Simulation summary

r2SCAN+rVV10//rev-vdW-DF2 gives CHCHC/C54-TiSi2(131) (Si/Ti-terminated, axis convention a < b < c) (remark: the same calculation in rev-vdW-DF2 missed its lab check) a formation energy (reference species: CH4(g), H2(g)) of 3.42 eV.
rev-vdW-DF2 gives Al(CH3)2 on Al-terminated θ-CuAl2(001) (remark: this method missed its lab check) a formation energy referenced to solid Al and gas-phase CH4 and H2 of 0.77 eV.
DD-PBE0 gives F_i in a-In-Ga-Zn-O (In:Ga:Zn = 3:1:1) (fluoride site in the -1 state, F bound to 3 In (2.16, 2.25, 2.49 Å), E_F at the CB edge, vs. ½F2) (remark: a learned potential made the glass; not checked against measurements; one site in one model) a defect formation energy E^f[X^q] for q = -1 of -3.43 eV.
HISS gives O interstitial in an amorphous Ga-Zn mixed oxide (Ga:Zn = 5:1 by moles of metal) (at a site where it rests at charge 0 as a peroxide ion, with O bonded to Zn at 2.05 Å, Ga at 2.11 Å, Ga at 2.34 Å, and O bonded to Ga at 1.83 Å, Fermi level at the conduction band minimum, against ½O2) (remark: a learned potential made the glass; not checked against measurements, and a related check on crystals missed; a single hole may be bound too weakly; one site in one model) a defect formation energy E^f[X^q] for q = -1 of -0.45 eV.
rev-vdW-DF2 predicts that SiFN(CH3)2 adsorbed on Ru/Si-terminated CsCl-type RuSi(110) (remark: this method missed its lab check) has a ΔE_f (references: CH4(g), NH3(g), SiH4(g), HF(g), H2(g)) of -1.23 eV.
r2SCAN+rVV10//rev-vdW-DF2 predicts that HCO* on F-precovered Ir(111), 11.6 F nm⁻² (A = 1.03 nm²) (remark: the same calculation in rev-vdW-DF2 missed its lab check on clean surfaces) has a formation energy (gas-phase references: CH4, H2O, H2) of 0.84 eV and a ΔE_ads relative to the clean surface (positive = weaker adsorption) of -0.35 eV.
rev-vdW-DF2 predicts that a single Mo adatom on Mo(110) with O preadsorbed at 10.7 × 10¹⁴ atoms/cm² (A = 1.12 nm²) (remark: this method missed its lab check on clean surfaces; the layer has a lower arrangement that the search missed) has a formation energy, Mo(s) reference of 1.75 eV and a ΔE_ads relative to the clean surface (positive = weaker adsorption) of 0.63 eV.
DD-PBE0 gives F_i in a-In-Ga-Zn-O (In:Ga:Zn = 1:4:1) (site of a twofold-coordinated fluoride anion at charge -1, F–Ga and F–In distances of 2.02 and 2.11 Å respectively, Fermi energy at the conduction band edge, with respect to ½F2) (remark: a learned potential made the glass; not checked against measurements; one site in one model) a defect formation energy E^f[X^q] for q = -1 of -4.03 eV.
optB88-vdW//rev-vdW-DF2 predicts that cyclic surface species [CH2CH2CH2CH2CH2CH] on the Si termination of Mo3Si(110) (remark: the same calculation in rev-vdW-DF2 missed its lab check) has a formation energy (reference species: CH4(g), H2(g)) of 3.53 eV.
RPBE//rev-vdW-DF2 gives the CHCNCH adsorbate on the Al/Ir-terminated IrAl(110) facet (remark: the same calculation in rev-vdW-DF2 missed its lab check) a formation energy (gas-phase references: CH4, NH3, H2) of 5.91 eV.
HSE06 gives the fluorine-on-oxygen substitutional defect in amorphous indium-gallium-zinc oxide (In:Ga:Zn molar ratio of 3:1:2) (O site with d(O–Ga) = 1.80 Å and d(O–In) = 2.07, 2.24 Å in the defect-free cell, ε_F at CBM, μ = ½E(F2) and ½E(O2)) (remark: a learned potential made the glass; not checked against measurements; one site in one model) a defect formation energy E^f[X^q] for q = +1 of -1.24 eV.
HISS predicts that H_i near the m-HfO2(001)/a-SiO2 interface (5.6 Å into the monoclinic HfO2 from interface 2, bonded to 1 O at charge +1, bonded to 3 Hf at charge -1, Fermi level at the VBM of monoclinic HfO2, against H2 molecules) (remark: one site in one model; not checked against measurements) has an E^f (q = +1) of -3.28 eV.